monoclinic La1 S3 Sb1 (P21/c) by r2SCAN+rVV10 => exfoliation energy 22.4 meV/Å², exfoliation energy 85 meV/atom, layer ionisation energy 5.41 eV, layer electron affinity 2.80 eV
Sb2O2(SO4) (P21212) by r2SCAN+rVV10 => exfoliation energy 22.4 meV/Å², exfoliation energy 67 meV/atom, layer ionisation energy 6.89 eV, layer electron affinity 2.13 eV
BaSr3Pd (Cmmm) by r2SCAN+rVV10 => exfoliation energy 59.9 meV/Å², exfoliation energy 447 meV/atom, layer states at Fermi level 0.42 per eV per atom, layer work function 2.45 eV, layer thickness between outermost nuclei 6.16 Å
rhombohedral GeI2 (germanium diiodide) (R-3m) by r2SCAN+rVV10 => exfoliation energy 13.3 meV/Å², exfoliation energy 68 meV/atom, exfoliation energy from a better stacking 13.6 meV/Å²
CaMnCl6 (C2) by r2SCAN+U+rVV10 => exfoliation energy 10.7 meV/Å², exfoliation energy 49 meV/atom, layer ionisation energy 8.19 eV, layer electron affinity 6.56 eV, layer net moment 3 μB per formula unit
rhombohedral P2 S6 Te1 (R3) by r2SCAN+rVV10 => exfoliation energy 15.0 meV/Å², exfoliation energy 55 meV/atom, layer ionisation energy 6.40 eV
rhombohedral Cr1 Se3 Sn1 (R-3) by r2SCAN+rVV10 => exfoliation energy 22.2 meV/Å², exfoliation energy 82 meV/atom, layer ionisation energy 5.58 eV
monoclinic Hf1 Se6 Ta2 (C2/m) by r2SCAN+rVV10 => exfoliation energy 22.6 meV/Å², exfoliation energy 83 meV/atom, exfoliation energy from a better stacking 23.1 meV/Å², layer states at Fermi level 0.52 per eV per atom, layer work function 5.02 eV
Ba4RhCu (P2/m) by r2SCAN+rVV10 => exfoliation energy 31.3 meV/Å², exfoliation energy 188 meV/atom, layer states at Fermi level 0.90 per eV per atom, layer work function 2.33 eV, layer net moment 0.39 μB per formula unit
orthorhombic RbB5O6(OH)4·2H2O (Aea2) by r2SCAN+rVV10 => exfoliation energy 30.3 meV/Å², exfoliation energy 59 meV/atom, exfoliation energy without relaxing the layer 38.2 meV/Å², layer ionisation energy 6.93 eV, layer electron affinity 0.97 eV
rhombohedral H1 Ir1 S2 (R3m) by r2SCAN+rVV10 => exfoliation energy 38.8 meV/Å², exfoliation energy 109 meV/atom, exfoliation energy from a better stacking 42.8 meV/Å², layer step in vacuum level 3.35 eV
HgC10N2H8Br2 (Cmmm) by r2SCAN+rVV10 => exfoliation energy 19.0 meV/Å², exfoliation energy 37 meV/atom, layer ionisation energy 5.13 eV